r2SCAN+rVV10 gives GaMe3 adsorbed on bare Ru(10-10) (coverage 1.09 per nm², intact) (remark: at best metastable, as a reacted form is lower in r2SCAN+rVV10) a net Bader charge of the adsorbate of 0.05 e and a work function change upon adsorption of -1.15 eV.
rev-vdW-DF2 gives CC(O)CHCO adsorbed on Rh(100) a net Bader charge of the adsorbate of -1.01 e, a ΔWF on adsorption, 1.16 nm² per adsorbate of 0.35 eV and a harmonic ν_max of the adsorbate of 3078 cm-1.
rev-vdW-DF2 predicts that Si-precovered Mo(321) (5.4 Si per nm²) with adsorbed SiH4 (1.11 nm² cell) (remark: an adsorbed state may be short-lived; it may split as it lands) has a net Bader charge of the adsorbate of -0.42 e, an adsorption-induced work function change of 0.04 eV and a harmonic ν_max of the adsorbate of 2140 cm-1.
rev-vdW-DF2 gives CHCHCCO adsorbed on Ir(100) a net Bader charge of the adsorbate of -0.57 e, a ΔWF on adsorption, 1.19 nm² per adsorbate of -0.10 eV and a harmonic ν_max of the adsorbate of 3016 cm-1.